ScOI [Pmmn] / vdW-DF-cx / density: 4.58 g/cm³
Sr2AgZn3 [Imm2] / DFT (r2SCAN) / density: 5.19 g/cm³ / E_compound − E_competing phases: 12 meV atom⁻¹ / cohesive energy of the solid: 2.07 eV per atom / total density of states (TDOS) at EF: 0.70 per eV per atom
LiGaS2 [Pna21] / r²SCAN's harmonic phonons / zero-point renormalization of the band gap at fixed lattice parameters (r2SCAN phonons): -212 meV / vibrational correction to Eg at 300 K and fixed lattice constants from r2SCAN lattice dynamics: -394 meV
YRu2OsB2 [Cmmm] / DFT (r2SCAN) / ⟨σ_abs⟩/V over the 700–1350 nm band for a small sphere in H₂O: 4.5 μm² per μm³ / ⟨σ_abs⟩/V over the 400–700 nm band for a small sphere in H₂O: 17.1 μm² per μm³
Be7 Ni1 Re2 V2 [P-3m1] / DFT (r2SCAN) / density: 8.37 g/cm³ / cohesive energy of the solid: 5.03 eV per atom / total density of states (TDOS) at EF: 0.49 per eV per atom
F4 Na1 Se1 Ta1 [Cc] / hybrid DFT (HSE06) / calculated bandgap energy: 2.76 eV
Cs2As3 [Fmmm] / r²SCAN+rVV10 / formation enthalpy: -0.59 eV per atom
Tl3CuI4 [I-43m] / DFT (r2SCAN) / density: 6.74 g/cm³ / E_compound − E_competing phases: 47 meV atom⁻¹ / cohesive energy of the solid: 2.48 eV per atom
KSbS2 [C2/c] / hybrid DFT (HSE06) / cell volume per atom: 30.4 A^3/atom
LiSbP2Se6 [R-3] / G0W0 with spin-orbit coupling / calculated bandgap energy: 2.20 eV
MgCN2 [I-42d] / evGW0 from r²SCAN / Eg^dir (evGW₀): 6.00 eV
Bi2SnSe4 [R-3m] / r²SCAN+rVV10 / frequency of the lowest-lying optical mode: 30 cm-1 / maximum phonon frequency ω_max at Γ (with NAC): 179 cm-1